DFT results

[PET-OMAD-S (machine-learned potential)] LiGe2P3 [Imm2]: modulus of rigidity (Hill average) = 28.12 GPa, Hill-averaged Young's modulus = 72.15 GPa, VRH Poisson's ratio = 0.283, speed of sound (longitudinal, polycrystalline) = 5.247 km/s, transverse acoustic velocity v_T in polycrystalline form = 2.887 km/s, Debye temperature (elastic) = 352.3 K
[PET-OMat-S (machine-learned potential)] Sc4FeZnAlGa [R3m]: modulus of rigidity (Hill average) = 41.48 GPa, Hill-averaged Young's modulus = 104.6 GPa, elastic stiffness coefficient c11 = 142.7 GPa, elastic stiffness coefficient c12 = 47.79 GPa, elastic stiffness coefficient c13 = 28.14 GPa, elastic stiffness coefficient c33 = 162.8 GPa